Task: estimate the HSE06 result for a (11-20)-oriented surface of LaZrPd2Sb2 (space group P-3m1) (9.1 Å film).
Answer: WF 3.66 eV

Q: What does LDA give for the (010) surface of NaSnF2Br (space group P21/m) (6.1 Å film)?
A: The conduction band minimum below the vacuum level is 2.30 eV.

Q: What does PBEsol give for iridium substituting for palladium in L12 PdCu3 (space group Pm-3m) (1 in 8)?
A: The ΔE_sub is 0.97 eV.

Q: What does PBEsol give for a slab cut parallel to the (100) plane of Hf4Fe (about 12 Å thick)?
A: The WF is 3.66 eV.

Q: What does PBEsol+DMFT give for a (001)-oriented surface of Ti5C4O (space group Immm) (15.2 Å film)?
A: The largest paramagnetic-state d-shell local moment at long times is 0.103 μB, the largest instantaneous d-shell moment m_inst is 1.540 μB and the ratio of the quasiparticle effective mass to the band mass is 1.140.

Task: estimate the PBEsol result for bismuth substituting for tantalum in CuAl2-type Ta2Ni (1 in 16).
Answer: ΔE_sub 1.42 eV

Q: What does MACE-MPA-0 (machine-learned potential) give for Ti4Pt3NiGe4 (space group P-4m2)?
A: The elastic stiffness c44 is 67.46 GPa and the ν_VRH is 0.344.

Task: estimate the PBEsol+SOC result for indium substituting for lead in PbClBr (space group Pnma) (1 in 8).
Answer: total spin magnetic moment of the cell 0.997 μB, largest local spin magnetic moment μ_spin 0.357 μB and maximum magnitude of the site-projected orbital moment 0.005 μB

Task: estimate the r²SCAN result for a (110)-oriented surface of LiLuNiGe (space group F-43m) (8.7 Å film).
Answer: surface energy σ 0.94 J m-2

Q: What does r²SCAN+rVV10 give for an isolated sheet of PbAt2 (space group P63mc) (4 layers)?
A: The average electron effective mass is 0.18 m0.

Q: What does HSE06 give for a (110)-oriented surface of Nb3Ru (space group Cmcm) (10.4 Å film) (remark: doubtful: it includes the strain energy of another functional's geometry)?
A: The surface energy σ is 3.11 J m-2.

Q: What does PBEsol give for Sr3Si2As4 (space group C2/c)?
A: The calculated E_gap is 0.77 eV.

Q: What does LDA give for bismuth substituting for sulfur in Mg2AgInS4 (space group I-42m) (12.5% Bi) (remark: doubtful)?
A: The total spin magnetic moment of the cell is 0.308 μB and the largest local spin magnetic moment μ_spin is 0.152 μB.

Q: What does r²SCAN give for the (110) surface of K2Pt (space group Fm-3m) (10.6 Å film)?
A: The VBM depth below vacuum is 3.17 eV.

Task: estimate the r²SCAN result for tungsten substituting for magnesium in LiNbO3-type MgTiO3 (1 in 8).
Answer: total spin magnetic moment of the cell 2 μB

Q: What does r²SCAN+SOC give for a (11-20)-oriented surface of BaRh2Zn (space group R3m) (8.7 Å film)?
A: The surface energy σ is 1.19 J m-2.

Task: estimate the AM05 result for oxygen substituting for carbon (next to 6 V) in VTaCSi (space group P-3m1) (1 in 8) (remark: doubtful: it includes the strain energy of another functional's geometry).
Answer: ΔE_sub -1.91 eV

Q: What does r²SCAN+D3(BJ)-ATM give for Ag3Pd5 (space group Imm2)?
A: The near-Fermi-level density of states (DOS, window half-width ≈ 0.4 eV) is 0.836 states/eV per atom.

Task: estimate the PET-OMat-S (machine-learned potential) result for a neutral missing magnesium atom (next to 2 Ag, 9 Mg and 3 Rh) in Mg3RhAg (space group Cmcm) (30-atom cell, from the pure elements).
Answer: formation enthalpy 1.55 eV

Task: estimate the r²SCAN+rVV10 result for the (100) surface of Tl2PtCl5Br (space group I4mm) (13.8 Å film).
Answer: VBM depth below vacuum 7.11 eV

Task: estimate the r²SCAN+D3(BJ)-ATM+SOC result for a (001)-oriented surface of CsHg2InSe4 (space group I222) (13.8 Å film) (remark: doubtful: it includes the strain energy of another functional's geometry).
Answer: surface energy σ 0.20 J m-2

Q: What does r²SCAN give for Zr5Ta3Rh (space group Imm2)?
A: The calculated E_gap is 0.00 eV.

Q: What does r²SCAN+SOC give for lithium substituting for silver in Pd5Au2Ag (space group Pbam) (1 in 4) (remark: doubtful: it includes the strain energy of another functional's geometry)?
A: The ΔE_sub is -1.00 eV.

Q: What does r²SCAN give for Mg2Cd2SeTe3 (space group Pm)?
A: The cell volume per atom is 32.6 Å³/atom.